{"formula": "gas-phase DI channel e⁻ + MoHCl → 2e⁻ + MoH⁺ + Cl", "xc": "r2SCAN-D4//ωB97X-D3(BJ)", "remark": "not checked against measurements", "thermodynamic energy threshold E_thr at 0 K [eV]": 11.82}
{"formula": "a-InGaZnO (In:Ga:Zn = 3:1:2)", "case": "O atom (bonded to 2 In and 1 Ga; 2.64 Å from the defect) at an O vacancy holding two H (charge +2; as one H on metal and a hydroxyl; the missing O was bonded to 2 In and 1 Ga; nearest metals Ga at 1.8 Å, In at 2.2 Å, In at 2.4 Å, Ga at 3.4 Å and Zn at 3.5 Å)", "xc": "LAK on r2SCAN geometries", "remark": "such values missed their lab check; a learned potential made the glass; the sign means little, as η is near 1", "NQCC C_Q for ¹⁷O [MHz]": -4.81}
{"formula": "gas-phase dissociative electron attachment e⁻ + ZnH(SMe) → Zn(SMe)⁻ + H", "xc": "CCSD(T)//ωB97X-D3(BJ)", "remark": "not checked against measurements", "thermodynamic energy threshold E_thr at 0 K [eV]": 1.63}
{"formula": "surface decomposition of Al(CH3)F* to Al(CH3)* + F* on the Al termination of Al3Ti(110)", "xc": "r2SCAN+rVV10//rev-vdW-DF2", "remark": "this method puts whole depositions too far uphill", "reaction energy relative to isolated adsorbed species, without coadsorbate interactions [eV]": 0.47}
{"formula": "CoH(PF3)4 adsorbate on Co(0001)", "xc": "detailed balance with unit sticking on r2SCAN+rVV10//rev-vdW-DF2", "remark": "the same calculation in rev-vdW-DF2 missed its lab check on binding energies", "log10 of the desorption rate constant in s⁻¹ at 200 °C": 10.1, "log10 of the desorption rate constant in s⁻¹ at 300 °C": 11.3, "log10 of the desorption rate constant in s⁻¹ at 400 °C": 12.1}
{"formula": "gaseous Cu(PMe3)⁺", "case": "cation of: (trimethylphosphine)copper", "xc": "ωB97M-V//ωB97X-D3(BJ)", "spin multiplicity of the ground state": 1}
{"formula": "CuAl2", "sg": "I4/mcm", "case": "Pt on Al's site", "xc": "r2SCAN", "net Bader charge of platinum [e]": -1.91, "μ(Pt) [μ_B]": 0.0, "V_rel [Å³]": -2.7, "minimum Pt-Al distance [Å]": 2.51, "minimum Pt-Cu distance [Å]": 2.70}
{"formula": "reaction Ni(CH3NC(CH3)NCH2)(Me-amd)* → Ni(Me-amd)* + CH3NC(CH3)NCH2* on Ni-terminated δ-Ni2Si(100) (axes b < a < c)", "case": "Me-amd: N,N'-dimethylacetamidinate", "xc": "optB88-vdW//rev-vdW-DF2", "remark": "the same calculation in rev-vdW-DF2 missed its lab check", "activation energy (Ea) relative to the adsorbed reactant state [eV]": 0.28}
{"formula": "H loss from adsorbed Mo(NH2)F6 to give Mo(NH)F6* and H* on β-Mo2N(001) with Mo/N termination", "xc": "harmonic transition-state theory on RPBE//rev-vdW-DF2", "lg(k_fwd/s⁻¹) at 200 °C": 0.9, "lg(k_fwd/s⁻¹) at 300 °C": 3.0, "lg(k_fwd/s⁻¹) at 400 °C": 4.5, "300 °C reverse rate constant per site at unit coverages, log10(k/s⁻¹)": 4.8}
{"formula": "cubic BAs", "sg": "F-43m", "case": "interstitial Ni, neutral", "xc": "HSE06 (partly with r2SCAN force constants) + T-matrix and Boltzmann transport", "remark": "the same calculation in r2SCAN missed its lab check", "lattice thermal conductivity at room temperature for a defect concentration of 1 × 10¹⁷ cm⁻³ [W/m·K]": 1610, "κph (T = 300 K, n_def = 1 × 10¹⁸ cm⁻³) [W/m·K]": 1490, "kL (300 K, defect conc. 1e19 cm⁻³) [W/m·K]": 891, "lattice thermal conductivity κL (300 K, 1e20 defects/cm³) [W/m·K]": 236, "kL (300 K, defect conc. 1e21 cm⁻³) [W/m·K]": 56.8}
{"formula": "free-standing defect-free H-phase WSe2 monolayer with one Ir adatom, at 4% biaxial tensile strain", "case": "transition state for permeation through the layer", "xc": "r2SCAN+rVV10", "absolute out-of-plane displacement from the sheet mid-plane [Å]": 2.55, "Ir Bader charge [e]": -0.13, "Hirshfeld atomic spin moment, Ir [μ_B]": 0.65, "N↑ − N↓ [μ_B]": 1, "minimum Ir–Se distance [Å]": 2.34, "minimum Ir–W distance [Å]": 2.58}
{"formula": "(2×1)-reconstructed Si(100) surface with each dimer atom capped by a single Cl", "case": "etch step Cl2(g) → Cl (on the site's neighbour Si) + Cl (on the site's own Si), with the surface's Si-Si parted (the first reaction of Cl2 near the Si-O back bond of (*O)(*Si)(*SiCl)SiCl; O inserted in one of its back bonds), computational cell spanning 1.18 nm² in the surface plane", "xc": "transition-state theory on RPBE//r2SCAN+rVV10", "remark": "r2SCAN+rVV10 missed its lab check on barriers; another bond may react more easily", "common logarithm of the rate in s⁻¹ per empty site for crossing the barrier from the gas at 1 Torr and 25 °C": -18.1, "common logarithm of the rate in s⁻¹ per empty site for crossing the barrier from the gas at 1 Torr and 250 °C": -9.2, "common logarithm of the rate in s⁻¹ per empty site for crossing the barrier from the gas at 1 Torr and 600 °C": -4.4}